Simulation summary

HfZrN [P3m1, No. 156], (10-11) surface plane, Hf-terminated, with N beneath by r2SCAN -> E_vac − EF 3.66 eV
Y3Ni6Ga2 [Im-3m], (211) surface, ending in Ga (out of Ni6Ga2) over 2 Y, 2 Ni (out of 3 Ni) and 2 Ga by r2SCAN -> E_vac − EF 3.71 eV
LaZn5 [P6/mmm, No. 191], (10-11) surface plane, terminated by half a plane of Zn, with LaZn2 beneath by r2SCAN -> E_vac − EF 3.49 eV
Ca2Ag3Au [Cm, No. 8], (20-1) surface plane, CaAg-terminated, with Au beneath by r2SCAN -> E_vac − EF 3.01 eV
YMgGa [P-62m, No. 189], (10-10) surface plane, Mg-terminated, with YMgGa beneath by r2SCAN -> E_vac − EF 3.42 eV
ScVPt2Sn2 [Pmn21, No. 31], (001) surface plane, Pt-terminated, with ScVSn2 beneath by r2SCAN -> E_vac − EF 4.13 eV
Rh3PtGe4 [Pm, No. 6], (001) surface plane, Ge-terminated, with Rh, Rh, Ge, Ge and Pt beneath by r2SCAN -> E_vac − EF 4.50 eV
TiNb4 [Fmmm], (111) surface, ending in half a plane of Ti over Nb by r2SCAN -> E_vac − EF 3.96 eV
HoAl3 [Pm-3m], (110) surface, ending in HoAl over 2 Al by r2SCAN -> E_vac − EF 3.33 eV
half-Heusler NbCoSb, (100) surface plane, Co-terminated, with NbSb beneath by r2SCAN -> E_vac − EF 4.08 eV
Sr2ScGeSe5 [Cmc21, No. 36], (010) surface plane, terminated by half a plane of Se, with Se beneath by r2SCAN+rVV10 -> E_vac − EF 4.20 eV
Mg5Pt4Au [P4/mmm], (101) surface, ending in MgPt over MgPt and MgAu by r2SCAN -> E_vac − EF 3.72 eV
SrBiTaO6 [P-31c], (10-10) surface, ending in Bi (out of BiTa) over half a plane of O, half a plane of O, Ta (out of BiTa) and Sr2O4 by r2SCAN -> E_vac − EF 6.18 eV
YbRhSn [P-62m], (10-10) surface, ending in Yb over Rh by r2SCAN -> E_vac − EF 3.30 eV
Sc3Si5 [Fdd2], (010) surface, ending in ScSi over Si by r2SCAN -> E_vac − EF 3.86 eV
Ba3Rh2RuO9 [R3m, No. 160], (0001) surface plane, terminated by half a plane of O, with Ru beneath by r2SCAN -> E_vac − EF 5.88 eV
monoclinic CoGe [C2/m], (010) surface, ending in CoGe over CoGe by r2SCAN -> E_vac − EF 4.92 eV
Sc2Zr3C4 [C2/m, No. 12], (31-2) surface plane, Sc-terminated, with Zr3C4 beneath by r2SCAN -> E_vac − EF 3.53 eV
Cu3Al [P4/mmm, No. 123], (100) surface plane, terminated by 2 Cu, with CuAl beneath by r2SCAN -> E_vac − EF 4.38 eV
TiTa4W3 [Pmmm, No. 47], (010) surface plane, Ta2W2-terminated, with TiTa2W beneath by r2SCAN -> E_vac − EF 4.87 eV
TiCr2AlC2 [P63/mmc], (10-10) surface, ending in 0.5 Al (out of TiAl) over Cr (out of CrC), C (out of CrC), TiAl0.5 (out of TiAl) and CrC by r2SCAN -> E_vac − EF 4.27 eV
HfZr5N5 [C2/m, No. 12], (20-1) surface plane, HfZr2N3-terminated, with Zr3N2 beneath by r2SCAN -> E_vac − EF 2.28 eV
La2Au4GeSi3 [P-4m2], (001) surface, ending in half a plane of Au over GeSi by r2SCAN -> E_vac − EF 4.79 eV
GeAsTe2 [Pmmm, No. 47], (001) surface plane, GeTe-terminated, with AsTe beneath by r2SCAN+rVV10 -> E_vac − EF 4.48 eV
Er2Ru3Ge5 [Ibam, No. 72], (110) surface plane, Ge-terminated, with 2 Ru beneath by r2SCAN -> E_vac − EF 4.62 eV
Ba3Ru2O7 [I4/mmm, No. 139], (103) surface plane, O-terminated, with Ba and RuO beneath by r2SCAN -> E_vac − EF 2.55 eV
Y4CuTe2Se [P2/m, No. 10], (10-1) surface plane, Y-terminated, with TeSe beneath by r2SCAN+rVV10 -> E_vac − EF 2.98 eV
Co5PtS8 [F-43m], (111) surface, ending in half a plane of Co over Pt by r2SCAN -> E_vac − EF 4.84 eV
Ca3TaO6 [R-3, No. 148], (21-31) surface plane, terminated by half a plane of O, with O, O, CaO2, 2 Ca, Ta, 2 Ca, CaO2, O, O, 2 O and Ta beneath by r2SCAN -> E_vac − EF 4.76 eV
barium magnesium rhenium oxide (Ba2MgReO6) [Fm-3m, No. 225], (110) surface plane, terminated by 2 O, with Ba2MgReO2 beneath by r2SCAN -> E_vac − EF 3.48 eV
Sr2MgGa7 [P-4m2], (112) surface, ending in 2 Ga over Sr2MgGa3 by r2SCAN -> E_vac − EF 3.78 eV
Y9Al3O2 [P-3m1, No. 164], (10-10) surface plane, terminated by half a plane of Y, with YAlO, 2 Y and YAl beneath by r2SCAN -> E_vac − EF 3.25 eV